With DFT (PBEsol), we obtain for Si8CGe7 (Amm2) (+2% strain applied along the [100] axis) a calculated band gap of 0.0 eV.
Calculations on TiTaRu4 (F-43m) with DFT (PBE) yield a volume of 15 A^3/atom.